DFT results

MgS<sub>2</sub>C<sub>2</sub>O<sub>6</sub>F<sub>6</sub> (R-3), ultrathin sheet, 1 layer by r2SCAN+D3(BJ) => formation energy -1.8 eV per atom
FeVO<sub>4</sub>-IV, (001) surface, 7.1 Å film by hybrid DFT (HSE06) (remark: not the ground state) => calculated band gap 2.3 eV [lab value: bulk FeVO4 (P-1): optical gap = 2.1 eV]
ZrNi<sub>12</sub> (I4/mmm), neutral Ni vacancy defect (12-fold site), 26-atom cell, Zr-rich by r2SCAN+rVV10 (remark: doubtful: it includes the strain energy of another functional's geometry) => formation energy 1.4 eV
BaScAu (P4/nmm), (100) surface, 12.0 Å film by HSE03+SOC => work function 2.5 eV
WMoC (P-3m1) by MACE-MPA-0 (machine-learned potential) => lowest optical phonon at the zone centre (negative if imaginary) 61.11 cm⁻¹
cubic AuFe3N (Pm-3m, No. 221) by PET-OMat-S (machine-learned potential) => volume 12 Å³ per atom
Y<sub>2</sub>NiN<sub>2</sub> (I4/mmm), (001) surface, 11.9 Å film by PBEsol+DMFT => calculated band gap 0.3 eV
Ga2AlAsTe2S (Cm) by LC-ωPBE => calculated band gap 6.7 eV
TiVGe (P4/nmm), (001) surface, 21.0 Å film by r2SCAN+D3(BJ) => work function 3.3 eV
Ba<sub>2</sub>CuSi<sub>2</sub>O<sub>7</sub> (P-42<sub>1</sub>m), Cl atom occupying an O lattice site (site 1 of 3), 1 in 28 by DFT-PBEsol => substitution energy 3.4 eV
Ti<sub>2</sub>PdCu<sub>2</sub>Zn<sub>2</sub> (R-3m) by PET-OMat-S (machine-learned potential) => formation energy -0.2 eV per atom
CsTlTe (P3m1), Hg substituting for Tl, 1 in 9 by RS-DDH (remark: doubtful) => calculated widest gap near the Fermi level 0.801 eV
Ga<sub>4</sub>Al<sub>4</sub>P<sub>7</sub>As (R3m), Si atom occupying an Al lattice site (site 4 of 4), 1 in 12 by DFT (LDA) (remark: doubtful) => net spin moment of the cell 0.000 μB, largest spin moment on one atom 0.000 μB
Mg<sub>2</sub>Si (P-62m) by DFT-PBEsol => density of states within about 0.2 eV of the Fermi level 0.244 states/eV per atom
Sr<sub>2</sub>CoPtO<sub>6</sub>, film, in (100) orientation,, about 8 Å thick, with Se for the outermost O by DFT (r2SCAN) => density of states within about 0.2 eV of the Fermi level 0.287 states/eV per atom, spin polarisation near the Fermi level -42.07 %, largest spin moment on one atom 2.639 μB
PbCdSn2Se4 (Pmmm) by hybrid DFT (HSE06) => calculated band gap 0.0 eV